Q: What does RPBE on r²SCAN geometries give for a substitutional Mn impurity at the Ti site in TiN [Fm-3m] (remark: not checked against measurements)?
A: The heat of solution of manganese (references: bulk Mn and bulk Ti) is 3.07 eV.

Q: What does HSE06 on r²SCAN geometries give for an extra La atom in organosilicate glass (SiCOH) with CH2 as a quarter of its bridges (charge +1, Fermi level at mid-gap, mean over cells' lowest sites) (remark: not checked against measurements; the glass is a bond-switching model)?
A: The solution energy referenced to the isolated La atom is -4.22 eV.

Q: What does r²SCAN+rVV10 on r²SCAN geometries give for an extra Sb atom in fluorosilicate glass (SiOF) with 7% F (charge +3, Fermi level at mid-gap, mean over cells' lowest sites) (remark: not checked against measurements; the glass is a bond-switching model)?
A: The E_sol vs. bulk Sb is 7.70 eV and the solution energy referenced to the isolated Sb atom is 4.91 eV.

Q: What does PBEsol on rescaled r²SCAN geometries give for the V_Ti–H complex in AlTi [P4/mmm] (H neighboring 3 Ti and 2 Al, vacancy creation included, reference states: H2(g) for added H, elemental titanium for removed Ti) (remark: not checked against measurements; run without spin, though r2SCAN would give the crystal moments)?
A: The solution energy without ZPE correction is 1.50 eV and the E_sol incl. r2SCAN ZPE is 1.54 eV.

Task: estimate the DFT-r2SCAN result for W at an interstitial site in Ta2C [P-3m1] (remark: not checked against measurements).
Answer: impurity formation energy of W with μ_W = E_bulk(W) 8.35 eV

Task: estimate the RPBE on rescaled r²SCAN geometries result for the V_Al–He complex in ScAl3 [Pm-3m] (He next to 8 Al and 4 Sc, including the vacancy's formation, He taken from He gas, removed Al referred to the pure element) (remark: not checked against measurements).
Answer: solution energy without ZPE correction 2.70 eV and E_sol incl. r2SCAN ZPE 2.76 eV

Task: estimate the PBE0-D3(BJ) on r²SCAN+rVV10 geometries result for one Ne atom in amorphous carbon-doped silicon oxide (SiCOH) with a methyl/Si molar ratio of one third (represented by Si30C10O55H30) (energetically preferred site in one glass model, centered 2.41 Å from the nearest atom of the unperturbed network, closest approach Ne–H at 2.53 Å) (remark: not checked against measurements; the glass is a bond-switching model).
Answer: incorporation energy relative to the isolated gas species (negative if bound) -0.07 eV

Q: What does optB86b-vdW on r²SCAN geometries give for a substitutional La impurity at the Si site in WSi2 [I4/mmm] (element-rich limits at μi = μi(pure element) or where a vacancy formation energy reaches zero, other compounds neglected) (remark: not checked against measurements; may not be converged with the cell's size)?
A: The solution energy of La under W-rich conditions, relative to bulk La is 4.76 eV and the solution energy of La under Si-rich conditions, relative to bulk La is 5.22 eV.